* monoclinic MnVO4 (space group C2/c), element: Li: the filling of voids (r2SCAN+U), in part estimated by learned potentials energy above rivals once filled with Li -4 meV per atom